DFT results

r²SCAN gives a gadolinium atom occupying an aluminum lattice site in zincblende aluminium phosphide (space group F-43m, #216) a gadolinium Bader net charge at a total defect charge of 0 of 1.69 e.